1. gaseous Hf(GeH3)(NMe2)3⁺, doublet, cation of: tris(dimethylamido)(germyl)hafnium: ωB97X-D3(BJ) Hf–Ge distance 2.756 Å, distance from central Hf to ligand N 2.008 Å, minimum Ge-Hf-N angle 80 deg, maximum Ge-Hf-N angle 81 deg, nitrogen–hafnium–nitrogen angle 117 deg
2. zinc-blende GaP [F-43m], Hf on Ga's site, net spin 0 μB at charge +1 and 1 μB at charge 0: HISS (remark: such barriers missed their lab check, and real ones can be far lower) Marcus barrier for electron capture in charge state +1 1.20 eV
3. Ge-I, Bi_Ge–C_Ge, at the measured lattice, charge +1, atom: C with 3 Ge at 2.08 Å and 1 Bi at 2.39 Å, part of the defect: r2SCAN meta-GGA C Bader charge q (ground state) -1.12 e
4. hydroxylated m-HfO2(-111) with terminal and bridging OH coverages of 2.3 and 2.3 nm⁻², surface Hf atom (bonded to 6 O and H; 1.6 Å below the adsorbate-free surface's top heavy atom) beside the adsorbed product of the step O-SiH2(NEt2)* + H2O → O-SiH2(OH)* + HNEt2 (earlier: SiH2(NEt2)2 binds at O-H and loses NEt2 as HNEt2), coverage 0.76 per nm²: PBEsol ΔSCF on r²SCAN+rVV10 geometries (remark: its lab check passed, but had no case like this; its calibration, in a metal, may not carry over; the product may have lower forms; less sure for a transition metal in a compound) Hf 4f7/2 core-level binding energy (CLBE, from the surface's pre-adsorption vacuum level, aligned to one measured peak) 20.99 eV
5. Pca2₁ ZrO2 with Ca on 6.25% and Mo on 6.25% of the cation sites, stress-free, one quasi-random Zr28Ca2Mo2O64 cell, uniform polarization reversal with oxygen crossing the cation planes, through Pbcm: r2SCAN meta-GGA (remark: not checked against measurements) ΔEsw (switching barrier) 125.9 meV per formula unit, energy difference between the reversed and initial states at fixed dopant positions 2.6 meV per formula unit, Ps = ΔP/2 along the c axis 70.1 μC/cm²
6. amorphous indium-zinc oxide (2:1 In:Zn), O atom (bonded to 2 In and 1 Zn; 3.46 Å from the defect) at interstitial H (charge +1; as a hydroxyl; nearest metals Zn at 2.4 Å, In at 2.5 Å, Zn at 2.5 Å, In at 2.9 Å and Zn at 3.1 Å): r2SCAN meta-GGA (remark: such values missed their lab check; a learned potential made the glass) oxygen-17 quadrupolar coupling C_Q -4.32 MHz, electric field gradient asymmetry parameter 0.74
7. V_O with added F near the a-La2O3/a-SiO2 interface, 6.1 Å into the amorphous La2O3 from interface 1: HSE06 hybrid DFT (remark: one site in one model; a nearby site is lower; a lower state of another sort isn't counted; a lower structure may be missing; not checked against measurements) F binding energy relative to interstitial F 5.2 Å into a-La2O3, positive if bound, EF at the VBM of a-La2O3 3.82 eV
8. wurtzite AlN [P63mc], Ga on Al's site next to Ga on Al's site, charge 0: r2SCAN meta-GGA (remark: such values missed their lab check) N 1s initial-state CLS (binding-energy scale, perfect-crystal reference) of one atom at a distance of 1.2 Å from the defect centre 0.37 eV, N 1s initial-state CLS (binding-energy scale, perfect-crystal reference) of one atom at a distance of 2.1 Å from the defect centre 0.19 eV, N 1s core-electron binding energy shift ΔCEBE referenced to defect-free bulk (initial-state model, mean of 2 atoms at a distance of 2.5 Å from the defect centre) 0.18 eV, N 1s core-electron binding energy shift ΔCEBE referenced to defect-free bulk (initial-state model, mean of 2 atoms at a distance of 3.1 Å from the defect centre) 0.16 eV, N 1s initial-state CLS (binding-energy scale, perfect-crystal reference) of one atom at a distance of 3.3 Å from the defect centre 0.18 eV, N 1s initial-state CLS (binding-energy scale, perfect-crystal reference) of one atom at a distance of 4.4 Å from the defect centre 0.02 eV
9. tetragonal rutile SnO2, Al_Sn–Nb_Sn, in its lowest form at each charge: DD-r²SCAN (remark: not checked against measurements) P_min (q = 0), lowest principal value of the elastic dipole tensor Pij (P > 0 for expansion) -18.8 eV, intermediate eigenvalue of the elastic dipole tensor in charge state 0 (positive for lattice expansion) -14.2 eV, highest principal component of the elastic dipole tensor, P_max (charge state 0, positive for expansion of the host) -9.6 eV
10. monoclinic HfO2(001) film on an amorphous SiO2 substrate, O atom (bonded to 4 Hf at 2.06 to 2.26 Å; 2.6 Å from the defect's centre; 2.4 Å into the monoclinic HfO2 from the interface) at an O vacancy (charge -2; 3.5 Å into the monoclinic HfO2 from the interface) in a stack: HSE06 ΔSCF (remark: atoms' shifts narrowly missed their lab check; one small model of the interface) O 1s core-level shift relative to the mean binding energy inside the defect-free monoclinic HfO2 0.11 eV
11. bare ZrN(100), ordered monolayer of the phosphonic acid C4H11O3P (R-PO(OH)2 → RPO3H* + ½ H2, R = butyl), 4.77 molecules per nm², 1 per cell: rev-vdW-DF2 (remark: this kind of calculation missed its lab check; such tilts were far too large) inclination of the molecular tails to the surface normal 25 deg
12. alpha-Al2O3, Co_i, charge +2, spin 3/2, about Ci symmetry, nucleus: Al with 6 O at 1.83 to 2.01 Å, 3.69 Å from the atom with the most spin, mean of 2 alike: DD-PBE0 on HSE06 geometries spin density integrated over the atom's Voronoi cell 0.002 electrons